Formula; Symmetry; Method; Volume [Å3/atom]
Ba4Bi2Te; I-42d; DFT-r2SCAN; 42.9
SrW3; P-3m1; DFT-r2SCAN; 26.9
CoBeB; Cc; DFT-r2SCAN; 7.6
SnNbO3F; P21/c; DFT-HSE06; 14.3